With PBEsol, we obtain for Si3GeO8 (P3m1, #156) a computed energy band gap of 4.36 eV.
Calculations on Sr3Ca3Hg4 (Amm2, #38) with PBE (remark: doubtful: it includes the strain energy of another functional's geometry) yield an E_form of -0.45 eV atom⁻¹.
With PBEsol, we obtain for rock salt AlAs(001) surface (Fm-3m, #225) (13.1 Å slab) an electron work function of 4.76 eV.
Calculations on PdSn4(001) surface (Ccce, #68) (9.6 Å slab) with r2SCAN yield a density of states within about 0.2 eV of the Fermi energy of 0.448 states/eV per atom.
With PBEsol, we obtain for Cs2Pb2Br3Cl3 (Fmmm, #69) (remark: doubtful: the cell and its end members may not have kept one structure) a mixing enthalpy with respect to Pm-3m CsPbBr3 and Pm-3m CsPbCl3 of 1.962 meV atom⁻¹.
Calculations on In3AlP4 (Cm, #8) with PBEsol yield an electron band mass of 0.09 m_e.
With PBEsol, we obtain for MoRuN2 (P63/mmc, #194) a density of states within about 0.2 eV of the Fermi energy of 0.711 states/eV per atom.
With SCC-DFTB+LJ (tight binding), we obtain for C_i (q = 0) in rhombohedral graphite (C) (32-atom cell, μi = μi(pure element)) (remark: doubtful: it includes the strain energy of another functional's geometry) a defect formation enthalpy ΔHf of 8.28 eV.
With PET-MAD-S 1.6 (machine-learned potential), we obtain for In4AsP3 (P-43m) an E_form of -0.37 eV atom⁻¹.
Calculations on a thin film exposing the (110) face of KCl (roughly 8 Å in thickness, outermost K sites occupied by Rb) with HSE06 yield a computed minimum direct band gap of 5.224 eV.
Calculations on Ta_Zr (site 2 of 2) in Zr2GeSiO8 (I-4, #82) (1 out of 4) with PBEsol yield a total spin magnetic moment of the cell of 0.999 μB and a maximum local spin moment of 0.665 μB.
With PBE, we obtain for PtGa (P213, #198) (remark: doubtful) a density of states within about 0.4 eV of the Fermi energy of 0.221 states/eV per atom.
With PBE, we obtain for Na2LiN3C3O3 (Cm, #8) (remark: doubtful) an average distance from Li to its 6 nearest neighbors of 2.391 Å.
Calculations on In3AlN4 (Pm, #6) with PBE yield a G_VRH of 63.98 GPa, a modulus of elasticity (Hill average) of 165.9 GPa, a νH of 0.297, a theoretical Vickers hardness (Hv, empirical model) of 9.661 GPa, a vL (polycrystal) of 6.026 km s⁻¹ and a polycrystalline transverse sound velocity of 3.239 km s⁻¹.
With PBEsol, we obtain for Pd (remark: doubtful) a density of states within about 0.4 eV of the Fermi energy of 1.625 states/eV per atom.
With LDA, we obtain for L21 Ru2TiSn(110) surface (6.6 Å slab) (remark: doubtful: it includes the strain energy of another functional's geometry) a surface energy γ of 2.45 J m⁻².
With HSE06@PBE, we obtain for monoclinic HfO2(001) surface (P21/c, #14) (7.8 Å slab) an ionization energy of 8.46 eV.
Calculations on NiCrO4 (C2/m, #12) with LDA yield a computed energy band gap of 0.00 eV.
Calculations on Hf4Ta2In5 (C2/c, #15) with PBE yield an average distance from Ta to its 11 nearest neighbors of 3.048 Å and an average distance from Hf to its 11 nearest neighbors of 3.107 Å.
With PBE, we obtain for a thin film exposing the (11-20) face of AlN (roughly 11 Å in thickness, outermost Al sites occupied by Ga) an average nearest-neighbor distance of 1.882 Å, a distance between the outermost atomic planes of 9.493 Å and a nearest-neighbor distance between a substituted site and the rest of the film of 1.850 Å.
Calculations on Hg_Cu in CaCuP (P63/mmc, #194) (1 out of 8) with r2SCAN yield a lattice constant a of 4.038 Å, a c-axis length of 8.030 Å, a mean distance between the dopant and its 3 nearest neighbours of 2.493 Å and an atomic volume change ΔΩ/Ω0 of 3.149 %.
With r2SCAN, we obtain for Fe5PtNi4 (P4/mmm, #123) a density of states within about 0.4 eV of the Fermi energy of 0.652 states/eV per atom, a spin polarization around the Fermi energy of -55.12 % and a maximum local spin moment of 3.050 μB.
With LAK, we obtain for a sheet of B2CSe (R3m) (3 layers) (remark: doubtful) an electron affinity χ of 3.42 eV.
Calculations on L10 FePt(110) surface (P4/mmm, #123) (9.5 Å slab) with LDA (VWN) yield a computed energy band gap of 0.00 eV.